Computed values

We ran LAK on r²SCAN geometries on an O atom (bonded to 1 In and 2 Zn at 1.88 to 1.99 Å) in low-density amorphous structure of InGaZnO4 at 4.75 grams per cubic centimetre (sample 4, generated by quenching, no defect introduced) (remark: such values missed their lab check; a learned potential made the glass) and found that its ¹⁷O quadrupole coupling C_Q (eQV_zz/h) is 4.95 MHz.